Crystal & Functional & Activation energy of the metal in the covered boundary [eV] & Solute left in the grains [at%] & Segregation energy [eV] & Log10 of the lifetime in hours \\
\hline
Cu–0.23 at.% Zr alloy (60 nm grain size, Σ5(310) GBs) & VASP (PBEsol) with Borisov's relation & 1.60 & 0.042 & -1.75 & 6.43 \\